Crystal, Case, Functional, Result
isolated-molecule (gas-phase) reaction Nb(N(CH3)2)5 + HCOOH → Nb(N(CH3)2)4(HCOO) + HN(CH3)2, -, ωB97X-D3(BJ), "r(Nb–O) for the bond formed in the first product 2.21 angstrom; Mayer bond order (MBO) of the newly formed Nb–O bond in the first product 0.95; Hirshfeld atomic charge of niobium in product 1 0.85 e; H-N distance (new bond, second product) 1.01 angstrom; Mayer bond order between the newly bonded H and N atoms in the second product 0.98"
"intermediate 2 of Nb-O bond cleavage of NbO(OH)2-ONbO(OH)2, a cluster model of Nb2O5, by H2O2 in water with the O-O bond of H2O2 kept intact", "3 further explicit waters, etchant at 1 mol/L, a path on which the metal first binds the new group; at this point: with the bond whole and a new group other than water on the metal", B3LYP-D4/C-PCM, internuclear distance of the scissile Nb–O bond to the leaving group 2.342 angstrom